First-principles data

r2SCAN gives a self-supporting film (orientation (110), thickness 1.06 nm) of cubic AlIr (space group Pm-3m, #221) (thickness: 5 atomic layers, top-side adsorbate: ordered Cl at 7.9 atoms/nm², temperature: 300 K, transport direction: [001]) (remark: not checked against measurements; the adsorbed atoms are so close that they probably repel and overlap) a ballistic Landauer conductance per unit width at μ − E_F = -0.2 eV of 9.91 G₀/nm, a ballistic Landauer conductance per unit width at μ − E_F = -0.1 eV of 9.42 G₀/nm, a ballistic Landauer conductance per unit width at μ − E_F = +0.1 eV of 8.71 G₀/nm and a ballistic Landauer conductance per unit width at μ − E_F = +0.2 eV of 7.85 G₀/nm. PBEsol on rescaled r2SCAN geometries gives a self-supporting film (orientation (110), thickness 1.82 nm) of cubic NiAl (nickel monoaluminide) (space group Pm-3m, #221) (thickness: 9 atomic layers, top-side adsorbate: ordered O at 8.6 atoms/nm², temperature: 300 K, transport direction: [001]) (remark: not checked against measurements) a ballistic Landauer conductance per unit width at μ − E_F = -0.2 eV of 18.6 G₀/nm, a ballistic Landauer conductance per unit width at μ − E_F = -0.1 eV of 20.0 G₀/nm, a ballistic Landauer conductance per unit width at μ − E_F = +0.1 eV of 19.1 G₀/nm and a ballistic Landauer conductance per unit width at μ − E_F = +0.2 eV of 18.7 G₀/nm. PBEsol on rescaled r2SCAN geometries predicts that a self-supporting film (orientation (111), thickness 3 nm) of cubic Mo (molybdenum) (space group Im-3m, #229) (33 atomic layers thick, [1-21] transport direction, T = 300 K) (remark: not checked against measurements) has a ballistic Landauer conductance per unit width at μ − E_F = -0.2 eV of 21.7 G₀/nm, a ballistic Landauer conductance per unit width at μ − E_F = -0.1 eV of 22.0 G₀/nm, a ballistic Landauer conductance per unit width at μ − E_F = +0.1 eV of 20.2 G₀/nm and a ballistic Landauer conductance per unit width at μ − E_F = +0.2 eV of 21.9 G₀/nm. PBEsol on rescaled r2SCAN geometries gives a free-standing 1.77 nm thick (10-10) film of WC (space group P-6m2) (14 atomic layers, unlike faces with the top one C-terminated, 300 K, current along [0001]) (remark: not checked against measurements; functionals differ widely on its moments) a ballistic Landauer conductance per unit width at μ − E_F = -0.2 eV of 11.9 G₀/nm, a ballistic Landauer conductance per unit width at μ − E_F = -0.1 eV of 12.6 G₀/nm, a ballistic Landauer conductance per unit width at μ − E_F = +0.1 eV of 12.0 G₀/nm and a ballistic Landauer conductance per unit width at μ − E_F = +0.2 eV of 11.4 G₀/nm.